First-principles data

PET-MAD-S 1.6 (machine-learned potential) gives ScAuZn [P-62m] a formation enthalpy of -0.7 eV/atom. PBEsol gives Hf2VGe2 [P4/mbm] a formation enthalpy of -0.6 eV/atom.